Calculated properties

We ran r2SCAN+rVV10 on W(NtBu)2(NMe2)2 adsorbed on bare α-quartz SiO2(0001), closed by siloxane bridges (coverage 0.70 per nm², intact) and found that its energy cost of deforming the surface to its adsorbed geometry is 0.00 eV, its adsorbate deformation energy is 0.02 eV, its interaction energy of the strained adsorbate and surface in the distortion/interaction analysis is -0.72 eV and its adsorption energy contribution from nonlocal vdW correlation is -0.60 eV.

When hydroxylated α-Al₂O₃(0001) (15.3 bridging OH per nm²) with adsorbed SnCl₂ (coverage 0.73 per nm², intact) is calculated with r2SCAN+rVV10, the energy cost of deforming the surface to its adsorbed geometry is 1.25 eV, the adsorbate deformation energy is 0.61 eV, the interaction energy of the strained adsorbate and surface in the distortion/interaction analysis is -3.84 eV, the adsorption energy contribution from nonlocal vdW correlation is -0.39 eV, the ΔZPE of adsorption is 0.02 eV and the ω_max of the adsorbate (harmonic) is 228 1/cm.

We ran r2SCAN+rVV10 on atomic H adsorbed on bare TiN(111), ending in Ti (coverage 1.08 per nm²) (remark: the slab's magnetism is unchecked; the slab's magnetism is probably much exaggerated) and found that its energy cost of deforming the surface to its adsorbed geometry is 0.01 eV, its interaction energy of the strained adsorbate and surface in the distortion/interaction analysis is -3.71 eV, its adsorption energy contribution from nonlocal vdW correlation is -0.03 eV, its ΔZPE of adsorption is 0.19 eV and its ω_max of the adsorbate (harmonic) is 1064 1/cm.

When SiMe4 adsorbed on bare monoclinic HfO2(-111) (coverage 0.76 per nm², intact) is calculated with r2SCAN+rVV10, the energy cost of deforming the surface to its adsorbed geometry is 0.08 eV, the adsorbate deformation energy is 0.07 eV, the interaction energy of the strained adsorbate and surface in the distortion/interaction analysis is -0.85 eV and the adsorption energy contribution from nonlocal vdW correlation is -0.40 eV.

We ran r2SCAN+rVV10 on RuO4 adsorbed on amorphous Si2N2O with 1.7 NH2, 3.4 OH and 3.4 NH per nm² (coverage 0.85 per nm², intact) (remark: the gap nearly closes, so it's sensitive to the cell and method; one small patch, and a learned potential made the glass; the surface is metastable, as it has a lower form; at best metastable, as a reacted form is lower in r2SCAN+rVV10) and found that its energy cost of deforming the surface to its adsorbed geometry is 0.01 eV, its adsorbate deformation energy is 0.01 eV, its interaction energy of the strained adsorbate and surface in the distortion/interaction analysis is -0.59 eV, its adsorption energy contribution from nonlocal vdW correlation is -0.29 eV, its ΔZPE of adsorption is 0.01 eV and its ω_max of the adsorbate (harmonic) is 979 1/cm.

When N2O adsorbed on Si(100)-(2×1), with one F on each dimer atom (coverage 0.85 per nm², intact) is calculated with r2SCAN+rVV10 (remark: at best metastable, as a reacted form is lower in r2SCAN+rVV10), the energy cost of deforming the surface to its adsorbed geometry is 0.01 eV, the adsorbate deformation energy is 0.00 eV, the interaction energy of the strained adsorbate and surface in the distortion/interaction analysis is -0.40 eV, the adsorption energy contribution from nonlocal vdW correlation is -0.16 eV, the ΔZPE of adsorption is 0.02 eV and the ω_max of the adsorbate (harmonic) is 2357 1/cm.

When ethyl mercaptan adsorbed on the clean (111) surface of iridium (coverage 0.98 per nm², intact) is calculated with r2SCAN+rVV10, the energy cost of deforming the surface to its adsorbed geometry is 0.12 eV, the adsorbate deformation energy is 0.05 eV, the interaction energy of the strained adsorbate and surface in the distortion/interaction analysis is -1.87 eV and the adsorption energy contribution from nonlocal vdW correlation is -0.43 eV.

We ran r2SCAN+rVV10 on nitrogen adatom on chlorine-terminated germanium (100)-(2×1) with one chlorine atom on each dimer atom (coverage 0.78 per nm²) (remark: distant slab atoms move, so it may depend on the cell's size; a bond of the surface opens) and found that its energy cost of deforming the surface to its adsorbed geometry is 2.18 eV, its interaction energy of the strained adsorbate and surface in the distortion/interaction analysis is -5.67 eV, its adsorption energy contribution from nonlocal vdW correlation is -0.13 eV, its ΔZPE of adsorption is 0.09 eV and its ω_max of the adsorbate (harmonic) is 655 1/cm.

We ran r2SCAN+rVV10 on GeH₄ on freestanding 1L-MoS₂ (coverage 0.72 per nm², intact) and found that its energy cost of deforming the surface to its adsorbed geometry is 0.00 eV, its adsorbate deformation energy is 0.00 eV, its interaction energy of the strained adsorbate and surface in the distortion/interaction analysis is -0.18 eV, its adsorption energy contribution from nonlocal vdW correlation is -0.14 eV, its ΔZPE of adsorption is 0.02 eV and its ω_max of the adsorbate (harmonic) is 2162 1/cm.

When MoF6 adsorbed on Ru(0001), with a quarter layer of O in hcp hollows (2×2) (coverage 0.99 per nm², intact) is calculated with r2SCAN+rVV10 (remark: partly dissociated, with a bond stretched by over 18%), the energy cost of deforming the surface to its adsorbed geometry is 0.25 eV, the adsorbate deformation energy is 4.34 eV, the interaction energy of the strained adsorbate and surface in the distortion/interaction analysis is -5.87 eV and the adsorption energy contribution from nonlocal vdW correlation is -0.60 eV.

When HfCl4 adsorbed on 4H-SiC(000-1), with one H on each top C atom (coverage 1.02 per nm², intact) is calculated with r2SCAN+rVV10, the energy cost of deforming the surface to its adsorbed geometry is 0.00 eV, the adsorbate deformation energy is 0.00 eV, the interaction energy of the strained adsorbate and surface in the distortion/interaction analysis is -0.38 eV, the adsorption energy contribution from nonlocal vdW correlation is -0.31 eV, the ΔZPE of adsorption is 0.01 eV and the ω_max of the adsorbate (harmonic) is 399 1/cm.

When F2 adsorbed on bare anatase TiO2(101) (coverage 0.86 per nm², intact) is calculated with r2SCAN+rVV10 (remark: at best metastable, as a reacted form is lower in r2SCAN+rVV10), the energy cost of deforming the surface to its adsorbed geometry is 0.02 eV, the adsorbate deformation energy is 0.03 eV, the interaction energy of the strained adsorbate and surface in the distortion/interaction analysis is -0.35 eV, the adsorption energy contribution from nonlocal vdW correlation is -0.11 eV, the ΔZPE of adsorption is 0.02 eV and the ω_max of the adsorbate (harmonic) is 783 1/cm.

We ran r2SCAN+rVV10 on tBuOH adsorbed on bare Cu(111) (coverage 1.14 per nm², intact) and found that its energy cost of deforming the surface to its adsorbed geometry is 0.04 eV, its adsorbate deformation energy is 0.03 eV, its interaction energy of the strained adsorbate and surface in the distortion/interaction analysis is -0.81 eV and its adsorption energy contribution from nonlocal vdW correlation is -0.38 eV.

When C₂H₂ on beta-Si₃N₄ (0001) having 6.0 NH₂/nm² plus 6.0 NH/nm² (coverage 0.67 per nm², intact) is calculated with r2SCAN+rVV10, the energy cost of deforming the surface to its adsorbed geometry is 0.01 eV, the adsorbate deformation energy is 0.00 eV, the interaction energy of the strained adsorbate and surface in the distortion/interaction analysis is -0.27 eV, the adsorption energy contribution from nonlocal vdW correlation is -0.11 eV, the ΔZPE of adsorption is 0.02 eV and the ω_max of the adsorbate (harmonic) is 3486 1/cm.

We ran r2SCAN+rVV10 on SiMe3(NMe2) adsorbed on GaN(0001), with OH on three in four of the top Ga atoms and H2O on the rest (coverage 0.95 per nm², intact) (remark: the slab has an unscreened polarization field; the surface is metastable, as it has a lower form; at best metastable, as a reacted form is lower in r2SCAN+rVV10) and found that its energy cost of deforming the surface to its adsorbed geometry is 0.13 eV, its adsorbate deformation energy is 0.03 eV, its interaction energy of the strained adsorbate and surface in the distortion/interaction analysis is -0.82 eV and its adsorption energy contribution from nonlocal vdW correlation is -0.40 eV.

We ran r2SCAN+rVV10 on NbCl₅ adsorbed on the clean Co(0001) surface (coverage 1.19 per nm², intact) and found that its energy cost of deforming the surface to its adsorbed geometry is 0.25 eV, its adsorbate deformation energy is 2.95 eV, its interaction energy of the strained adsorbate and surface in the distortion/interaction analysis is -6.83 eV, its adsorption energy contribution from nonlocal vdW correlation is -0.91 eV, its ΔZPE of adsorption is -0.01 eV and its ω_max of the adsorbate (harmonic) is 364 1/cm.

We ran r2SCAN+rVV10 on NO adsorbed on bare bixbyite Y2O3(111) (coverage 0.52 per nm², intact) and found that its energy cost of deforming the surface to its adsorbed geometry is 0.05 eV, its adsorbate deformation energy is 0.01 eV, its interaction energy of the strained adsorbate and surface in the distortion/interaction analysis is -0.69 eV, its adsorption energy contribution from nonlocal vdW correlation is -0.11 eV, its ΔZPE of adsorption is 0.04 eV and its ω_max of the adsorbate (harmonic) is 1839 1/cm.

We ran r2SCAN+rVV10 on Ti(NMe2)4 adsorbed on θ-TaN(0001), with a full layer of NH in the places of the next N (coverage 1.12 per nm², intact) (remark: an idealized termination) and found that its energy cost of deforming the surface to its adsorbed geometry is 0.02 eV, its adsorbate deformation energy is 0.08 eV, its interaction energy of the strained adsorbate and surface in the distortion/interaction analysis is -0.92 eV and its adsorption energy contribution from nonlocal vdW correlation is -0.75 eV.

We ran r2SCAN+rVV10 on AlCl₃ on Cl-terminated Si₀.₅Ge₀.₅(100)-(2×1), with one Cl per dimer atom (coverage 0.82 per nm², intact) (remark: one random arrangement of the alloy) and found that its energy cost of deforming the surface to its adsorbed geometry is 0.33 eV, its adsorbate deformation energy is 0.26 eV, its interaction energy of the strained adsorbate and surface in the distortion/interaction analysis is -1.21 eV, its adsorption energy contribution from nonlocal vdW correlation is -0.34 eV, its ΔZPE of adsorption is 0.02 eV and its ω_max of the adsorbate (harmonic) is 588 1/cm.

When AlMe3 adsorbed on Pt(111), with a quarter layer of O in fcc hollows (2×2) (coverage 0.94 per nm², intact) is calculated with r2SCAN+rVV10 (remark: at best metastable, as a reacted form is lower in r2SCAN+rVV10), the energy cost of deforming the surface to its adsorbed geometry is 0.01 eV, the adsorbate deformation energy is 0.13 eV, the interaction energy of the strained adsorbate and surface in the distortion/interaction analysis is -1.10 eV and the adsorption energy contribution from nonlocal vdW correlation is -0.56 eV.

When HNMe2 adsorbed on fluorinated wurtzite ZnO(10-10), with 11.9 F per nm² (coverage 0.75 per nm², intact) is calculated with r2SCAN+rVV10 (remark: the surface is metastable, as it has a lower form; a bond of the surface opens), the energy cost of deforming the surface to its adsorbed geometry is 0.90 eV, the adsorbate deformation energy is 0.04 eV, the interaction energy of the strained adsorbate and surface in the distortion/interaction analysis is -2.49 eV and the adsorption energy contribution from nonlocal vdW correlation is -0.18 eV.

We ran r2SCAN+rVV10 on RuCp2 adsorbed on bare Ta(110) (coverage 0.81 per nm², intact) (remark: partly dissociated, with a bond stretched by over 18%) and found that its energy cost of deforming the surface to its adsorbed geometry is 0.57 eV, its adsorbate deformation energy is 8.35 eV, its interaction energy of the strained adsorbate and surface in the distortion/interaction analysis is -13.13 eV and its adsorption energy contribution from nonlocal vdW correlation is -1.08 eV.